Relaxed structures from a DFT study of these cases:
- P on Si's site with added H near the interface of Si4O5N2 on Si(001)
- P on Si's site near the interface of Si4O5N2 on Si(001)

They can include metastable forms and reference structures, such as a clean host or a free molecule. Learned potentials proposed many of the starting structures, and made any amorphous part.

A periodic cell (H6N22O54PSi153, charge +1), relaxed in r2SCAN:
236
Lattice="11.5491 0 0 0 11.5491 0 -0.5436 -0.5228 28.8671" pbc="T T T"
O 10.936 7.287 0.153
O 0.393 11.328 0.302
O 3.302 11.304 0.321
Si 10.3 11.41 0.499
Si 2.21 3.546 0.641
Si 9.321 3.835 0.551
O 5.159 6.01 0.586
Si 4.571 7.518 0.645
Si 4.945 11.24 0.624
Si 5.209 3.274 0.815
Si 9.488 7.426 0.992
Si 2.268 7.566 1.005
Si 1.844 11.331 1.118
Si 9.552 1.777 1.805
O 5.529 8.05 1.851
Si 9.539 9.559 1.948
Si 5.469 5.22 2.033
Si 1.784 5.503 2.017
Si 5.471 1.446 2.131
Si 1.826 1.812 2.222
Si 9.38 5.496 2.221
Si 5.514 9.644 2.288
Si 1.8 9.398 2.372
Si 7.567 1.697 3.257
Si 11.336 1.835 3.41
Si 11.392 5.527 3.432
Si 7.384 5.577 3.41
Si 7.598 9.62 3.377
Si 3.635 5.532 3.502
Si 11.315 9.43 3.511
Si 3.676 1.7 3.626
Si 3.663 9.538 3.738
Si 7.464 3.62 4.732
Si 7.466 7.58 4.697
Si 11.32 7.469 4.81
Si 7.543 11.448 4.803
Si 11.319 11.422 4.787
Si 3.663 3.657 4.917
Si 11.341 3.67 4.869
Si 3.661 7.482 4.871
Si 3.597 11.421 5.046
Si 9.364 7.492 6.133
Si 1.706 3.645 6.244
Si 5.607 3.635 6.217
Si 9.367 3.658 6.176
Si 1.694 7.5 6.186
Si 5.601 7.517 6.177
Si 5.615 11.385 6.208
Si 9.416 11.4 6.193
Si 1.623 11.404 6.255
Si 9.353 5.594 7.548
Si 1.651 9.44 7.534
Si 5.559 9.441 7.543
Si 9.38 9.431 7.512
Si 1.663 1.742 7.624
Si 5.57 1.717 7.587
Si 9.362 1.739 7.582
Si 1.687 5.593 7.58
Si 5.593 5.591 7.551
Si 3.63 1.699 8.922
Si 11.277 1.702 8.944
Si 3.639 5.594 8.914
Si 11.289 5.585 8.925
Si 7.465 9.438 8.912
Si 11.293 9.437 8.901
Si 3.589 9.453 8.867
Si 7.441 1.713 8.985
Si 7.462 5.598 8.965
Si 3.611 3.631 10.248
Si 11.24 3.62 10.253
Si 7.392 3.662 10.308
Si 7.432 7.547 10.309
Si 11.297 7.544 10.274
Si 3.585 7.556 10.256
Si 3.608 11.326 10.293
Si 7.453 11.312 10.345
Si 11.311 11.323 10.328
Si 1.649 3.509 11.532
Si 9.32 3.599 11.617
Si 9.378 7.581 11.627
Si 5.461 3.696 11.7
Si 1.671 7.494 11.654
Si 5.471 7.643 11.66
Si 1.716 11.284 11.697
Si 5.495 11.304 11.698
Si 9.391 11.333 11.703
Si 1.51 5.424 12.798
Si 9.269 5.589 12.818
Si 1.684 1.671 13.043
Si 5.535 1.704 12.99
Si 5.308 5.737 12.975
Si 9.356 1.714 13.057
Si 1.77 9.375 13.127
Si 9.392 9.436 13.114
Si 5.516 9.46 13.226
Si 7.344 5.812 14.087
Si 11.144 5.348 14.158
Si 3.274 5.415 14.292
Si -0.255 1.622 14.409
Si 3.661 1.662 14.368
Si 7.408 1.713 14.413
Si -0.179 9.349 14.426
Si 7.505 9.613 14.559
Si 3.601 9.371 14.714
Si 7.26 3.875 15.292
Si -0.077 7.228 15.463
Si 3.654 3.587 15.691
Si 7.457 7.563 15.665
Si -0.198 -0.288 15.825
Si 11.178 3.541 15.764
Si 3.725 -0.129 15.86
Si 7.595 -0.023 16.097
P 2.001 6.299 16.09
Si 9.006 3.866 16.745
Si 5.554 4.492 16.805
Si 9.509 7.066 16.789
Si 3.367 7.931 16.757
H 1.656 1.732 16.929
Si 1.717 4.025 16.9
Si 1.734 0.227 17.013
Si 5.651 6.893 17.123
Si 5.569 -0.059 17.376
N 9.231 5.428 17.413
Si 9.684 -0.033 17.49
O 8.264 2.767 17.772
O 2.295 8.525 17.912
O 5.985 3.973 18.333
O 5.34 10.112 18.314
N 5.647 1.363 18.445
N 9.826 7.625 18.415
O 10.247 1.136 18.529
O 1.969 3.767 18.491
O 9.514 10.229 18.459
Si 6.871 2.634 18.613
O 6.326 6.946 18.607
Si 9.674 5.992 18.946
Si 1.875 0.031 19.337
O 11.087 5.361 19.41
Si 9.444 8.939 19.428
Si 2.009 8.533 19.552
N 3.576 -0.048 19.668
Si 4.495 10.024 19.74
Si 4.553 1.379 19.817
N 1.063 1.563 19.922
N 1.21 10.049 19.941
Si 10.887 1.353 20.031
Si 1.949 3.106 19.998
Si 7.173 7.122 19.981
O 3.559 8.725 20.019
N 7.854 8.723 20.043
O 7.384 2.409 20.119
N 8.498 5.966 20.152
O 1.339 7.158 20.217
N 3.506 2.601 20.556
Si 0.473 5.772 20.677
O 10.444 9.039 20.749
O 7.666 -0.191 20.84
O 10.679 0.013 20.9
O 10.147 2.517 20.883
O 1.391 4.403 20.897
O 5.547 9.887 20.944
H 6.178 6.938 21.033
Si 7.152 9.846 21.129
Si -0.024 10.209 21.143
Si 7.07 1.274 21.259
N 5.385 1.227 21.36
Si 9.098 5.722 21.74
N 10.847 5.979 21.967
H 2.882 0.637 22.087
Si 3.897 1.692 22.091
O 8.731 4.233 22.235
Si 9.295 2.727 22.273
O 7.992 1.773 22.485
O 8.184 6.779 22.554
O 7.473 9.352 22.648
O 0.655 10.37 22.617
Si 7.318 7.889 23.34
O 5.724 7.523 23.359
O 10.233 2.461 23.545
O 3.992 2.093 23.666
H 1.34 4.797 23.696
Si 11.035 6.222 23.683
O 10.85 7.799 24.043
Si 1.069 10.898 24.131
O 2.568 -0.045 24.345
H 7.128 4.4 24.3
N 0.914 5.499 24.287
O 3.282 8.107 24.324
O 9.711 5.588 24.411
O 0.089 0.551 24.573
Si 4.769 7.539 24.673
Si 3.624 1.059 24.92
Si 10.534 1.671 24.921
N 7.897 7.773 24.941
N 7.169 4.961 25.14
N 0.929 9.503 25.108
O 4.666 6.033 25.314
Si 8.442 6.099 25.298
Si 10.952 8.782 25.339
O 4.952 0.283 25.425
O 9.835 9.938 25.441
Si 2.245 8.513 25.529
O 9.248 0.934 25.577
N 5.423 8.619 25.839
O 11.048 2.785 25.96
Si 1.387 5.563 25.951
N 7.305 10.561 26.032
O 3.057 1.958 26.138
Si 5.78 5.146 26.133
Si 7.102 8.84 26.058
O 1.854 7.09 26.206
Si 8.932 11.037 26.237
O 2.517 4.484 26.374
O 3 9.39 26.645
Si 5.96 -0.078 26.664
O 10.923 7.916 26.701
N 5.13 3.681 26.778
N 8.912 6.15 26.927
Si 3.433 3.3 27.006
N 0.04 5.259 26.99
Si 4.485 9.098 27.18
O 6.519 1.301 27.31
Si -0.366 3.618 27.332
O 6.326 6.036 27.389
Si 10.496 6.516 27.414
O 7.497 8.377 27.571
O 9.242 11.043 27.832
Si 6.102 2.761 27.919
Si 7.661 6.781 27.933
N 5.123 10.538 27.891
O 0.746 2.826 28.183
O 4.388 7.882 28.224
O 9.916 3.59 28.308
O 7.453 3.46 28.466
H 1.214 7.289 28.515
N 3.208 2.993 28.721

A periodic cell (H6N22O54PSi153, charge +1), relaxed in r2SCAN:
236
Lattice="11.5491 0 0 0 11.5491 0 -0.5436 -0.5228 28.8671" pbc="T T T"
O 10.911 7.296 0.165
O 3.304 11.325 0.318
O 0.397 11.351 0.296
Si 10.302 11.418 0.49
Si 2.195 3.555 0.643
Si 9.296 3.844 0.573
O 5.145 6.026 0.588
Si 4.946 11.249 0.62
Si 4.569 7.538 0.652
Si 5.199 3.282 0.823
Si 9.466 7.45 1.003
Si 2.268 7.6 1.008
Si 1.847 11.354 1.115
Si 9.557 1.789 1.805
O 5.542 8.072 1.848
Si 5.466 5.238 2.032
Si 1.785 5.532 2.003
Si 9.548 9.585 1.955
Si 5.483 1.456 2.132
Si 1.834 1.83 2.226
Si 9.37 5.52 2.227
Si 5.528 9.666 2.286
Si 1.816 9.431 2.381
Si 7.579 1.726 3.257
Si 11.348 1.864 3.404
Si 7.381 5.615 3.41
Si 11.4 5.568 3.414
Si 7.612 9.662 3.386
Si 3.638 5.569 3.491
Si 11.333 9.467 3.512
Si 3.693 1.73 3.624
Si 3.685 9.579 3.743
Si 7.489 3.66 4.722
Si 7.491 7.619 4.697
Si 7.575 -0.054 4.816
Si 11.373 3.714 4.845
Si 11.349 7.505 4.803
Si 11.354 11.461 4.784
Si 3.688 3.697 4.9
Si 3.691 7.519 4.865
Si 3.638 -0.086 5.057
Si 9.409 3.717 6.145
Si 9.4 7.54 6.126
Si 5.656 -0.1 6.229
Si 9.465 -0.088 6.195
Si 1.737 3.697 6.223
Si 5.632 3.691 6.197
Si 1.727 7.545 6.177
Si 5.633 7.565 6.176
Si 1.659 -0.095 6.254
Si 5.639 5.635 7.543
Si 9.41 5.637 7.531
Si 1.699 9.488 7.525
Si 5.611 9.491 7.541
Si 9.434 9.486 7.497
Si 1.714 1.807 7.61
Si 5.62 1.806 7.592
Si 9.442 1.825 7.565
Si 1.735 5.64 7.567
Si 3.672 1.791 8.915
Si 7.529 1.822 8.948
Si 3.688 5.649 8.905
Si 7.525 5.632 8.94
Si 11.345 5.647 8.915
Si 3.641 9.513 8.856
Si 7.531 9.492 8.899
Si 11.345 9.502 8.889
Si 11.35 1.814 8.953
Si 3.649 7.613 10.237
Si -0.192 -0.135 10.285
Si 3.655 -0.14 10.254
Si 7.513 -0.126 10.26
Si -0.187 3.727 10.302
Si 3.679 3.71 10.272
Si 7.522 3.73 10.335
Si -0.189 7.604 10.257
Si 7.519 7.572 10.267
Si 1.754 -0.132 11.643
Si 5.575 -0.132 11.609
Si 9.42 -0.111 11.629
Si 1.758 3.695 11.642
Si 1.734 7.589 11.634
Si 5.569 7.649 11.594
Si 9.449 7.605 11.614
Si 5.571 3.723 11.675
Si 9.46 3.705 11.681
Si 5.493 5.737 12.921
Si 9.525 5.682 12.945
Si 5.566 1.747 13.007
Si 1.741 1.777 13.038
Si 9.429 1.766 13.049
Si 1.741 5.632 12.966
Si 1.785 9.508 13.028
Si 5.646 9.545 13.028
Si 9.368 9.529 12.982
Si 7.507 5.814 14.068
Si -0.241 9.527 14.254
Si -0.188 1.724 14.415
Si 7.47 1.749 14.387
Si 3.67 1.798 14.41
Si -0.125 5.54 14.389
Si 3.602 5.722 14.395
Si 3.756 9.528 14.408
Si 7.535 9.644 14.495
Si 7.309 3.89 15.296
Si -0.143 7.6 15.542
Si 7.508 7.584 15.612
Si 3.631 3.772 15.733
Si -0.216 -0.233 15.78
Si 3.707 -0.12 15.808
Si 11.242 3.6 15.828
Si 3.722 7.636 15.854
Si 7.598 -0.008 16.044
Si 9.042 3.882 16.757
Si 5.601 4.455 16.824
Si 9.48 7.141 16.82
P 1.682 8.356 16.81
H 1.782 1.738 17.002
Si 1.728 3.243 17.008
Si 5.75 6.825 16.988
Si 1.732 10.82 16.975
Si 5.562 -0.056 17.307
N 9.307 5.462 17.394
Si 9.652 -0.07 17.467
O 8.288 2.788 17.792
O 5.369 10.079 18.191
O 1.363 7.771 18.272
N 5.636 1.328 18.428
O 6.016 3.946 18.361
O 10.207 1.097 18.507
O 6.284 6.958 18.529
N 9.812 7.627 18.459
O 9.481 10.203 18.461
Si 6.885 2.592 18.616
O 1.968 3.661 18.577
Si 9.719 5.987 18.957
Si 1.841 -0.171 19.345
O 11.13 5.382 19.462
O 3.418 8.624 19.535
Si 9.388 8.924 19.458
Si 4.439 9.9 19.537
N 3.555 -0.149 19.577
Si 4.534 1.275 19.801
Si 1.825 8.315 19.765
N 1.05 1.385 19.853
Si 7.144 7.029 19.911
Si 10.862 1.269 20
Si 1.919 2.953 20.046
N 7.797 8.636 20.021
O 7.398 2.292 20.109
N 8.49 5.891 20.119
N 1.203 9.913 20.138
N 3.471 2.455 20.594
O 1.375 7.014 20.678
O 7.56 -0.337 20.79
Si 0.44 5.616 20.823
O 10.358 9.001 20.806
O 5.408 9.669 20.804
O 10.603 -0.052 20.878
O 10.179 2.457 20.876
O 1.301 4.197 20.982
H 6.143 6.797 20.95
Si 7.013 9.714 21.077
Si 7.057 1.149 21.233
Si -0.113 10.163 21.231
N 5.374 1.107 21.342
Si 9.018 5.612 21.735
N 10.754 5.833 22.031
H 2.931 0.439 22.099
Si 3.889 1.548 22.093
Si 9.28 2.634 22.249
O 8.639 4.113 22.204
O 8.026 1.608 22.44
O 8.096 6.669 22.547
O 7.316 9.246 22.606
O 0.507 10.395 22.712
Si 7.231 7.789 23.324
O 5.642 7.409 23.366
O 10.208 2.416 23.542
O 3.952 2.015 23.648
Si 10.964 6.144 23.724
H 1.206 4.656 23.78
O 10.811 7.732 24.063
Si 1.007 10.892 24.205
H 7.078 4.355 24.346
N 0.864 5.446 24.313
O 3.228 8.084 24.335
O 2.522 -0.083 24.384
O 9.641 5.521 24.45
O 0.076 0.565 24.685
Si 4.707 7.502 24.689
Si 3.588 1.024 24.932
N 7.841 7.733 24.921
Si 10.487 1.671 24.95
N 0.879 9.473 25.138
N 7.108 4.94 25.169
Si 8.386 6.068 25.325
Si 10.904 8.744 25.34
O 4.925 0.261 25.425
O 4.599 6.017 25.373
O 9.792 9.911 25.415
Si 2.202 8.495 25.547
O 9.199 0.918 25.581
N 5.382 8.61 25.819
O 10.965 2.809 25.978
Si 1.352 5.542 25.971
Si 7.064 8.822 26.033
N 7.277 10.544 26.019
O 3.033 1.943 26.139
Si 5.732 5.136 26.167
O 1.812 7.07 26.215
Si 8.903 11.011 26.23
O 2.479 4.461 26.392
Si 5.942 -0.088 26.659
O 10.873 7.906 26.715
O 2.966 9.375 26.654
N 5.099 3.662 26.791
N 8.871 6.14 26.948
Si 3.405 3.282 27.015
N 0.011 5.256 27.019
Si 4.461 9.097 27.172
O 6.5 1.292 27.304
Si -0.397 3.619 27.357
O 6.292 6.029 27.414
Si 10.459 6.506 27.43
O 7.462 8.373 27.549
O 9.235 11.014 27.822
Si 6.086 2.748 27.926
Si 7.625 6.787 27.948
N 5.106 10.534 27.882
O 0.73 2.819 28.182
O 4.384 7.887 28.222
O 9.906 3.606 28.352
O 7.441 3.447 28.465
H 1.202 7.337 28.523
N 3.193 2.984 28.73

A periodic cell (H6N22O54PSi153, net moment 1 μB), relaxed in r2SCAN:
236
Lattice="11.5491 0 0 0 11.5491 0 -0.5436 -0.5228 28.8671" pbc="T T T"
O 10.911 7.297 0.156
O 3.305 11.327 0.319
O 0.397 11.353 0.295
Si 10.302 11.422 0.492
Si 2.197 3.562 0.644
Si 9.299 3.849 0.57
O 5.152 6.028 0.589
Si 4.572 7.538 0.65
Si 4.947 11.254 0.623
Si 5.2 3.289 0.821
Si 9.467 7.45 0.997
Si 2.271 7.593 1.009
Si 1.847 11.355 1.115
Si 9.56 1.792 1.806
O 5.549 8.075 1.84
Si 5.47 5.24 2.034
Si 1.789 5.529 2.011
Si 9.55 9.583 1.953
Si 5.485 1.461 2.13
Si 1.836 1.831 2.224
Si 9.372 5.522 2.227
Si 5.531 9.666 2.286
Si 1.817 9.427 2.375
Si 7.582 1.724 3.259
Si 11.351 1.862 3.406
Si 7.385 5.61 3.415
Si 11.4 5.561 3.419
Si 7.614 9.656 3.386
Si 3.643 5.562 3.498
Si 11.335 9.46 3.508
Si 3.694 1.727 3.624
Si 3.686 9.571 3.739
Si 7.492 3.653 4.73
Si 7.493 7.614 4.701
Si 7.579 -0.062 4.816
Si 11.351 7.5 4.804
Si 11.357 11.452 4.781
Si 3.693 3.689 4.909
Si 11.375 3.707 4.852
Si 3.693 7.514 4.867
Si 3.638 11.454 5.051
Si 9.404 7.533 6.129
Si 9.471 -0.102 6.193
Si 1.74 3.686 6.231
Si 5.638 3.677 6.21
Si 9.411 3.705 6.156
Si 1.73 7.536 6.181
Si 5.634 7.557 6.178
Si 5.655 11.432 6.222
Si 1.662 -0.108 6.253
Si 5.643 5.629 7.549
Si 9.415 5.632 7.536
Si 1.702 9.476 7.53
Si 5.611 9.481 7.545
Si 9.439 9.476 7.503
Si 1.717 1.788 7.612
Si 5.623 1.777 7.594
Si 9.447 1.802 7.569
Si 1.739 5.631 7.574
Si 3.675 1.762 8.919
Si 7.533 1.777 8.949
Si 3.692 5.638 8.912
Si 7.529 5.631 8.945
Si 11.349 5.637 8.923
Si 3.642 9.497 8.864
Si 7.533 9.481 8.901
Si 11.351 9.486 8.898
Si 11.355 1.788 8.957
Si -0.183 -0.158 10.302
Si 3.656 -0.164 10.272
Si 7.523 -0.162 10.294
Si -0.184 3.705 10.296
Si 3.682 3.686 10.263
Si 7.52 3.701 10.296
Si -0.181 7.59 10.272
Si 3.651 7.599 10.252
Si 7.522 7.575 10.281
Si 5.573 -0.166 11.634
Si 1.764 3.666 11.633
Si 5.586 3.703 11.646
Si 9.441 3.663 11.641
Si 9.454 7.603 11.629
Si 5.571 7.654 11.611
Si 1.758 -0.165 11.671
Si 9.442 -0.162 11.665
Si 1.739 7.57 11.657
Si 9.488 5.634 12.884
Si 5.503 5.711 12.889
Si 5.578 1.743 12.989
Si 9.431 1.746 13.04
Si 1.744 1.758 13.046
Si 1.74 5.593 12.962
Si 1.796 9.48 13.074
Si 5.618 9.528 13.091
Si 9.435 9.491 13.065
Si 7.502 5.796 14.056
Si -0.191 5.468 14.301
Si -0.197 1.69 14.412
Si 7.475 1.73 14.38
Si 3.695 1.805 14.394
Si 3.634 5.698 14.358
Si -0.167 9.438 14.386
Si 3.72 9.498 14.504
Si 7.547 9.629 14.511
Si 7.306 3.87 15.283
Si -0.072 7.413 15.565
Si 7.509 7.563 15.611
Si 3.641 3.77 15.719
Si -0.171 -0.239 15.815
Si 3.733 -0.078 15.817
Si 11.23 3.583 15.798
Si 3.64 7.547 15.884
Si 7.621 -0.01 16.056
Si 9.039 3.861 16.744
Si 5.609 4.455 16.816
Si 9.498 7.097 16.785
Si 1.776 -0.296 17.037
H 1.748 1.807 17.004
Si 1.721 3.341 17
Si 5.72 6.821 16.964
P 1.667 6.998 16.994
Si 5.578 -0.033 17.313
N 9.272 5.433 17.396
Si 9.686 -0.05 17.476
O 8.294 2.764 17.784
O 1.319 8.173 18.106
O 5.362 10.114 18.204
N 5.647 1.349 18.439
O 6.037 3.961 18.358
N 9.785 7.618 18.435
O 10.233 1.114 18.532
O 6.257 6.979 18.514
O 9.482 10.22 18.459
Si 6.895 2.604 18.616
O 1.982 3.707 18.58
Si 9.678 5.983 18.943
Si 1.843 -0.052 19.36
Si 9.39 8.929 19.431
O 11.086 5.372 19.453
Si 4.42 9.938 19.543
N 3.56 -0.099 19.615
Si 1.78 8.435 19.646
O 3.402 8.667 19.555
Si 4.542 1.317 19.808
N 1.042 1.482 19.938
Si 7.12 7.059 19.889
Si 10.861 1.324 20.032
N 7.797 8.658 20.011
O 7.404 2.322 20.117
Si 1.926 3.029 20.059
N 8.459 5.91 20.118
N 1.184 10.022 20.108
O 1.321 7.096 20.532
N 3.484 2.515 20.601
O 7.559 -0.305 20.799
Si 0.43 5.691 20.771
O 10.365 9.039 20.778
O 5.407 9.7 20.802
O 10.585 0.01 20.923
O 10.153 2.514 20.884
H 6.13 6.842 20.943
O 1.327 4.3 20.977
Si 7.011 9.742 21.062
Si 7.056 1.181 21.239
Si -0.119 10.214 21.209
N 5.377 1.151 21.357
Si 9.013 5.649 21.722
N 10.754 5.888 22.008
H 2.92 0.5 22.106
Si 3.889 1.599 22.093
O 8.636 4.159 22.228
Si 9.265 2.675 22.258
O 8.013 1.649 22.455
O 8.099 6.7 22.551
O 7.313 9.274 22.598
O 0.503 10.399 22.705
Si 7.229 7.821 23.314
O 5.641 7.432 23.365
O 10.196 2.444 23.55
O 3.953 2.047 23.659
H 1.277 4.758 23.717
Si 10.965 6.176 23.701
O 10.805 7.761 24.058
Si 1.004 10.906 24.188
H 7.075 4.39 24.323
N 0.862 5.473 24.3
O 3.228 8.098 24.336
O 2.517 -0.064 24.38
O 9.653 5.549 24.445
O 0.069 0.576 24.673
Si 4.708 7.517 24.686
Si 3.584 1.041 24.927
Si 10.483 1.684 24.944
N 7.838 7.755 24.915
N 0.88 9.492 25.138
N 7.113 4.957 25.158
Si 8.389 6.091 25.308
Si 10.905 8.763 25.336
O 4.917 0.271 25.426
O 4.601 6.03 25.367
O 9.791 9.927 25.421
Si 2.199 8.509 25.546
O 9.197 0.933 25.585
N 5.381 8.622 25.82
O 10.968 2.812 25.981
Si 1.351 5.556 25.957
Si 7.062 8.836 26.032
N 7.274 10.557 26.021
O 3.032 1.953 26.142
Si 5.736 5.148 26.158
O 1.814 7.083 26.217
Si 8.9 11.027 26.232
O 2.479 4.475 26.383
Si 5.936 -0.078 26.657
O 10.875 7.921 26.711
O 2.964 9.386 26.656
N 5.101 3.676 26.787
N 8.871 6.156 26.935
Si 3.405 3.295 27.011
N 0.009 5.267 27.004
Si 4.459 9.105 27.173
O 6.494 1.302 27.302
Si -0.395 3.631 27.352
O 6.295 6.037 27.409
Si 10.459 6.518 27.419
O 7.459 8.384 27.548
O 9.232 11.026 27.824
Si 6.084 2.759 27.922
Si 7.628 6.796 27.94
N 5.105 10.541 27.884
O 0.731 2.835 28.183
O 4.38 7.891 28.219
O 9.908 3.623 28.349
O 7.444 3.451 28.461
H 1.206 7.321 28.523
N 3.194 2.997 28.727

A periodic cell (H6N22O54PSi153, net moment 1 μB), relaxed in r2SCAN:
236
Lattice="11.5491 0 0 0 11.5491 0 -0.5436 -0.5228 28.8671" pbc="T T T"
O 10.921 7.286 0.13
O 3.31 11.332 0.319
O 0.407 11.361 0.3
Si 9.31 3.836 0.539
Si 10.312 11.416 0.501
O 5.157 6.033 0.59
Si 4.952 11.257 0.62
Si 2.2 3.572 0.666
Si 4.58 7.544 0.65
Si 5.191 3.289 0.823
Si 9.483 7.449 0.983
Si 2.281 7.601 1.014
Si 1.856 11.363 1.122
Si 9.57 1.794 1.804
O 5.559 8.082 1.838
Si 5.48 5.243 2.034
Si 1.806 5.541 2.029
Si 9.565 9.578 1.957
Si 5.49 1.464 2.133
Si 1.848 1.838 2.24
Si 9.4 5.515 2.204
Si 5.543 9.674 2.286
Si 1.829 9.436 2.382
Si 7.59 1.734 3.26
Si 11.359 1.871 3.411
Si 7.409 5.612 3.402
Si 11.412 5.572 3.427
Si 7.627 9.663 3.389
Si 3.663 5.576 3.51
Si 11.348 9.467 3.516
Si 3.707 1.736 3.637
Si 3.7 9.584 3.745
Si 7.504 3.665 4.734
Si 7.509 7.619 4.7
Si 7.59 -0.051 4.82
Si 11.368 -0.086 4.787
Si 11.362 7.512 4.814
Si 3.707 3.702 4.921
Si 11.383 3.717 4.861
Si 3.708 7.53 4.879
Si 3.651 -0.085 5.064
Si 9.414 7.551 6.139
Si 5.669 -0.098 6.236
Si 9.483 -0.085 6.2
Si 1.75 3.704 6.241
Si 5.652 3.695 6.222
Si 9.42 3.721 6.167
Si 1.741 7.553 6.19
Si 5.652 7.575 6.188
Si 1.672 -0.091 6.262
Si 9.424 5.651 7.546
Si 1.711 9.496 7.541
Si 9.449 9.498 7.515
Si 1.726 1.807 7.624
Si 5.636 1.797 7.611
Si 9.458 1.817 7.58
Si 5.654 5.649 7.561
Si 1.749 5.65 7.584
Si 5.627 9.502 7.56
Si 3.682 1.79 8.936
Si 3.701 5.662 8.925
Si 11.358 5.662 8.934
Si 3.652 9.522 8.876
Si 7.547 9.514 8.922
Si 11.36 9.513 8.912
Si 7.548 1.798 8.968
Si 11.365 1.815 8.974
Si 7.54 5.658 8.959
Si -0.178 -0.13 10.321
Si 3.658 -0.138 10.288
Si 7.529 -0.132 10.331
Si -0.173 3.737 10.314
Si 3.688 3.716 10.282
Si 7.538 3.727 10.308
Si -0.172 7.616 10.284
Si 3.66 7.625 10.264
Si 7.537 7.606 10.296
Si 5.605 3.734 11.648
Si 9.468 7.638 11.647
Si 5.583 7.688 11.617
Si 1.76 -0.131 11.694
Si 5.563 -0.131 11.665
Si 9.458 -0.119 11.701
Si 1.769 3.71 11.659
Si 9.454 3.714 11.663
Si 1.747 7.595 11.668
Si 5.531 5.742 12.883
Si 9.518 5.684 12.92
Si 5.564 1.792 13.012
Si 1.762 5.637 13
Si 1.739 1.799 13.066
Si 9.439 1.807 13.065
Si 1.796 9.503 13.087
Si 9.44 9.522 13.09
Si 5.614 9.551 13.113
Si 7.517 5.825 14.073
Si -0.193 1.769 14.449
Si 7.472 1.755 14.386
Si 3.674 1.866 14.426
Si -0.165 5.535 14.36
Si 3.688 5.739 14.365
Si -0.155 9.479 14.412
Si 3.707 9.513 14.525
Si 7.544 9.651 14.528
Si 7.297 3.888 15.284
Si -0.113 7.489 15.649
Si 7.498 7.593 15.633
Si -0.21 -0.183 15.808
Si 3.736 -0.046 15.796
Si 3.616 3.843 15.759
Si -0.281 3.652 15.876
Si 3.714 7.556 15.906
Si 7.614 0.007 16.06
Si 9.028 3.869 16.744
Si 5.607 4.476 16.82
Si 9.461 7.115 16.806
Si 1.741 0.204 16.982
H 1.702 1.7 17.005
Si 5.731 6.823 16.974
Si 1.713 4.266 17.111
P 1.681 7.473 17.137
Si 5.571 -0.021 17.296
N 9.213 5.45 17.389
Si 9.661 -0.062 17.492
O 1.681 5.882 17.56
O 8.283 2.772 17.792
O 5.353 10.11 18.161
N 5.632 1.339 18.443
O 6.023 3.958 18.361
O 2.01 3.536 18.536
O 6.22 6.987 18.538
N 9.818 7.592 18.463
O 9.483 10.183 18.452
O 10.202 1.085 18.564
Si 6.88 2.602 18.62
Si 9.637 5.952 18.941
Si 1.827 -0.086 19.299
O 11.008 5.254 19.442
Si 1.754 8.315 19.434
O 3.372 8.635 19.406
Si 9.386 8.901 19.443
Si 4.403 9.903 19.486
N 3.537 -0.144 19.598
Si 4.523 1.277 19.805
Si 7.095 7.046 19.901
N 1.129 9.923 19.897
N 1.027 1.416 19.961
Si 1.91 2.957 20.042
N 7.79 8.638 20.009
Si 10.85 1.266 20.059
O 7.383 2.308 20.123
N 8.421 5.889 20.115
O 1.266 7.027 20.389
N 3.466 2.468 20.601
Si 0.39 5.623 20.722
O 7.531 -0.329 20.78
O 10.366 8.976 20.786
O 5.379 9.641 20.75
O 10.604 -0.072 20.924
O 10.142 2.447 20.919
O 1.302 4.247 20.928
H 6.113 6.838 20.964
Si 6.982 9.719 21.042
Si -0.076 10.131 21.135
Si 7.035 1.156 21.235
N 5.357 1.105 21.354
Si 8.991 5.625 21.713
N 10.741 5.857 21.982
H 2.91 0.457 22.108
Si 3.873 1.56 22.091
O 8.612 4.135 22.212
Si 9.236 2.649 22.271
O 7.987 1.617 22.459
O 8.093 6.687 22.546
O 7.272 9.259 22.582
O 0.654 10.314 22.588
Si 7.215 7.806 23.305
O 5.632 7.404 23.363
O 10.15 2.462 23.579
O 3.939 2.027 23.652
H 1.267 4.744 23.695
Si 10.956 6.16 23.675
O 10.789 7.748 24.019
Si 1.032 10.857 24.105
H 7.06 4.38 24.32
N 0.855 5.463 24.276
O 3.226 8.083 24.326
O 2.522 -0.087 24.381
O 9.644 5.538 24.429
O 0.038 0.513 24.506
Si 4.704 7.505 24.686
Si 3.583 1.025 24.926
Si 10.513 1.643 24.919
N 7.83 7.749 24.904
N 0.877 9.467 25.088
N 7.103 4.951 25.152
Si 8.382 6.083 25.296
Si 10.902 8.741 25.306
O 4.926 0.267 25.419
O 4.594 6.024 25.376
O 9.789 9.903 25.419
Si 2.193 8.489 25.531
O 9.244 0.911 25.611
N 5.375 8.622 25.812
Si 1.343 5.535 25.936
O -0.457 2.728 25.959
Si 7.058 8.832 26.023
N 7.28 10.555 26.019
O 3.033 1.933 26.146
Si 5.732 5.141 26.16
O 1.812 7.06 26.201
Si 8.912 11.005 26.241
O 2.469 4.451 26.364
O 2.95 9.369 26.646
Si 5.941 -0.079 26.654
O 10.887 7.887 26.673
N 5.095 3.669 26.786
N 8.866 6.149 26.921
Si 3.4 3.284 27.008
N -0.003 5.232 26.975
Si 4.449 9.105 27.164
O 6.498 1.301 27.303
Si -0.386 3.588 27.322
O 6.294 6.031 27.408
Si 10.459 6.494 27.394
O 7.458 8.378 27.537
O 9.236 10.992 27.834
Si 6.074 2.754 27.928
Si 7.63 6.792 27.933
N 5.098 10.541 27.874
O 0.709 2.838 28.229
O 9.855 3.548 28.235
O 4.382 7.894 28.215
O 7.414 3.46 28.494
H 1.212 7.319 28.527
N 3.186 3.001 28.726
